Simulation summary

Within PBE, MgCdHF3 in Cmcm (P = 3 GPa) is found to have a calculated bandgap energy of 4.48 eV.
Within mBJ, ordered ZnS0.5Se0.5 in P3m1 (under biaxial strain of +2.4% in the (0001) plane) (remark: doubtful: the pseudopotential, basis or grid may have caused an error) is found to have a calculated bandgap energy of 2.99 eV.
ordered W0.5Mo0.5O3 in Cmm2 was studied in rSCAN, where its calculated bandgap energy equals 1.35 eV.
Ba4PbTi5O15 in P4/mmm was studied in WC, where its calculated bandgap energy equals 1.77 eV.